We ran DFT (r2SCAN) on NbGaF<sub>6</sub> (#149) (remark: doubtful: it relaxed to a cell whose proportions differ from the given one's by over 8%; without LO-TO splitting) and found that its highest Γ-point phonon frequency is 660 cm-1.

When ZrAs2O6F2 (P-3m1) is calculated with M06, the calculated direct gap E<sub>g</sub>,dir is 6.659 eV.

We ran DFT (r2SCAN) on Sr<sub>6</sub>AlFeO<sub>2</sub> (#225) (uniaxially strained by -1.5% along [111], zero transverse strain) (remark: doubtful) and found that its uniaxial stress (+ tensile, − compressive) is -1.367 GPa.

When Sc<sub>2</sub>InYN<sub>4</sub> (#12) is calculated with DFT (r2SCAN), the directional harmonic mean hole mass ⟨1/m<sub>h</sub>*⟩⁻¹ is 0.601 m₀.

We ran DFT-PBEsol on TaV<sub>4</sub>CN<sub>4</sub> (#156) and found that its resistivity ρ at 300 K is 31.6 μΩ·cm.

We ran CHGNet 0.3.0 (machine-learned potential) on Ni<sub>2</sub>B (#140) (remark: without LO-TO splitting) and found that its highest Γ-point phonon frequency is 382 cm-1.

When Zn4CuGaAs (#123) is calculated with SevenNet-0 (machine-learned potential), the c<sub>11</sub> is 80.57 GPa, the c<sub>12</sub> is 50.38 GPa, the c<sub>13</sub> is 53.52 GPa, the c<sub>33</sub> is 89.18 GPa and the c<sub>44</sub> is -7.73 GPa.

We ran DFT-PBEsol on Li<sub>2</sub>PbF<sub>6</sub> (#162) and found that its lowest optical phonon frequency at Γ (imaginary shown as negative) is 130.3 cm-1, its ε<sub>∞</sub> (isotropic average) is 2.612, its mean long-wavelength refractive index is 1.616 and its linear birefringence (e-ray index minus o-ray index) is 0.007.